{"formula": "Tl₂Si₂O₅", "sg": "P321", "xc": "r²SCAN+rVV10", "formation energy from the elements [eV atom⁻¹]": -2.25}
{"formula": "Gd₃Sc₃Pd₂Pt intermetallic", "sg": "P6̄2m", "xc": "r²SCAN", "V/N [Å^3/atom]": 23.2}
{"formula": "rock salt YTe", "sg": "Fm3̄m", "case": "(100) facet", "xc": "r²SCAN+rVV10", "surface formation energy [J/m2]": 0.46}
{"formula": "Si: silicon with 1 B, 1 N and 2 H added, and 1 Si removed, structure a5ab10", "xc": "r²SCAN", "energy difference ΔE with respect to the starting configuration [eV]": -3.40}